compound, space group, system, theory, result
La2O4, C2/m, electrons, HSE06 + SOC, Seebeck coefficient α for a doping density of 1e+18/cm³ at room temperature -554 uV/K; Seebeck coefficient α for a doping density of 1e+19/cm³ at room temperature -357 uV/K; Seebeck coefficient α for a doping density of 1e+20/cm³ at room temperature -171 uV/K; Seebeck coefficient α for a doping density of 1e+21/cm³ at room temperature -61 uV/K
VTl3O4, Imm2, electrons, HSE06 + SOC, Seebeck coefficient α for a doping density of 1e+18/cm³ at room temperature -602 uV/K; Seebeck coefficient α for a doping density of 1e+19/cm³ at room temperature -406 uV/K; Seebeck coefficient α for a doping density of 1e+20/cm³ at room temperature -227 uV/K; Seebeck coefficient α for a doping density of 1e+21/cm³ at room temperature -91 uV/K
Ba2YGaS5, P-1, holes, HSE06 + SOC, Seebeck coefficient α for a doping density of 1e+18/cm³ at room temperature 504 uV/K; Seebeck coefficient α for a doping density of 1e+19/cm³ at room temperature 309 uV/K; Seebeck coefficient α for a doping density of 1e+20/cm³ at room temperature 136 uV/K; Seebeck coefficient α for a doping density of 1e+21/cm³ at room temperature 44 uV/K
SrTeO4, Pbcn, holes, r2SCAN + SOC, Seebeck coefficient α for a doping density of 1e+18/cm³ at room temperature 728 uV/K; Seebeck coefficient α for a doping density of 1e+19/cm³ at room temperature 529 uV/K; Seebeck coefficient α for a doping density of 1e+20/cm³ at room temperature 334 uV/K; Seebeck coefficient α for a doping density of 1e+21/cm³ at room temperature 160 uV/K
Ag6SeSF2, P1, electrons, HSE06 + SOC, Seebeck coefficient α for a doping density of 1e+18/cm³ at room temperature -383 uV/K; Seebeck coefficient α for a doping density of 1e+19/cm³ at room temperature -194 uV/K; Seebeck coefficient α for a doping density of 1e+20/cm³ at room temperature -61 uV/K
SmCsS2, R-3m, electrons, r2SCAN + SOC, Seebeck coefficient α for a doping density of 1e+18/cm³ at room temperature -518 uV/K; Seebeck coefficient α for a doping density of 1e+19/cm³ at room temperature -322 uV/K; Seebeck coefficient α for a doping density of 1e+20/cm³ at room temperature -142 uV/K; Seebeck coefficient α for a doping density of 1e+21/cm³ at room temperature -37 uV/K
Pb2O2HI, C2/m, electrons, r2SCAN + SOC, Seebeck coefficient α for a doping density of 1e+18/cm³ at room temperature -468 uV/K; Seebeck coefficient α for a doping density of 1e+19/cm³ at room temperature -274 uV/K; Seebeck coefficient α for a doping density of 1e+20/cm³ at room temperature -113 uV/K; Seebeck coefficient α for a doping density of 1e+21/cm³ at room temperature -42 uV/K
WSe2, P-6m2, holes, HSE06 + SOC, Seebeck coefficient α for a doping density of 1e+18/cm³ at room temperature 510 uV/K; Seebeck coefficient α for a doping density of 1e+19/cm³ at room temperature 319 uV/K; Seebeck coefficient α for a doping density of 1e+20/cm³ at room temperature 164 uV/K; Seebeck coefficient α for a doping density of 1e+21/cm³ at room temperature 33 uV/K
2H-MoSeS, P63mc, electrons, HSE06 + SOC, Seebeck coefficient α for a doping density of 1e+18/cm³ at room temperature -594 uV/K; Seebeck coefficient α for a doping density of 1e+19/cm³ at room temperature -398 uV/K; Seebeck coefficient α for a doping density of 1e+20/cm³ at room temperature -215 uV/K; Seebeck coefficient α for a doping density of 1e+21/cm³ at room temperature -86 uV/K
Sr2SiSe2S2, P21/m, holes, r2SCAN + SOC, Seebeck coefficient α for a doping density of 1e+18/cm³ at room temperature 605 uV/K; Seebeck coefficient α for a doping density of 1e+19/cm³ at room temperature 407 uV/K; Seebeck coefficient α for a doping density of 1e+20/cm³ at room temperature 211 uV/K; Seebeck coefficient α for a doping density of 1e+21/cm³ at room temperature 50 uV/K
KLuS2, R-3m, holes, HSE06 + SOC, Seebeck coefficient α for a doping density of 1e+18/cm³ at room temperature 479 uV/K; Seebeck coefficient α for a doping density of 1e+19/cm³ at room temperature 288 uV/K; Seebeck coefficient α for a doping density of 1e+20/cm³ at room temperature 137 uV/K; Seebeck coefficient α for a doping density of 1e+21/cm³ at room temperature 45 uV/K
CsCl-type ZnZr, -, holes, HSE06 + SOC, Seebeck coefficient α for a doping density of 1e+18/cm³ at room temperature 35 uV/K; Seebeck coefficient α for a doping density of 1e+19/cm³ at room temperature 35 uV/K; Seebeck coefficient α for a doping density of 1e+20/cm³ at room temperature 38 uV/K; Seebeck coefficient α for a doping density of 1e+21/cm³ at room temperature 33 uV/K
SnZrO4, Cmmm, electrons, r2SCAN + SOC, Seebeck coefficient α for a doping density of 1e+18/cm³ at room temperature -378 uV/K; Seebeck coefficient α for a doping density of 1e+19/cm³ at room temperature -190 uV/K; Seebeck coefficient α for a doping density of 1e+20/cm³ at room temperature -58 uV/K
stibnite (Sb2S3), -, electrons, r2SCAN + SOC, Seebeck coefficient α for a doping density of 1e+18/cm³ at room temperature -535 uV/K; Seebeck coefficient α for a doping density of 1e+19/cm³ at room temperature -338 uV/K; Seebeck coefficient α for a doping density of 1e+20/cm³ at room temperature -152 uV/K; Seebeck coefficient α for a doping density of 1e+21/cm³ at room temperature -22 uV/K
AlInO3, R-3, holes, r2SCAN + SOC, Seebeck coefficient α for a doping density of 1e+18/cm³ at room temperature 758 uV/K; Seebeck coefficient α for a doping density of 1e+19/cm³ at room temperature 560 uV/K; Seebeck coefficient α for a doping density of 1e+20/cm³ at room temperature 363 uV/K; Seebeck coefficient α for a doping density of 1e+21/cm³ at room temperature 173 uV/K
InGeO3, C2/c, holes, HSE06 + SOC, Seebeck coefficient α for a doping density of 1e+18/cm³ at room temperature 626 uV/K; Seebeck coefficient α for a doping density of 1e+19/cm³ at room temperature 428 uV/K; Seebeck coefficient α for a doping density of 1e+20/cm³ at room temperature 240 uV/K; Seebeck coefficient α for a doping density of 1e+21/cm³ at room temperature 102 uV/K